formula  space group  functional  index of refraction at 589 nm almost perpendicular to the ab-plane  n (E ∥ b, λ = 589 nm)  refractive index at 589 nm in a direction 10° from the a axis
C6H4N2O2S3  P2_1/c, no. 14  r2SCAN+rVV10 shifted to the HSE06 gap  1.83  1.88  2.08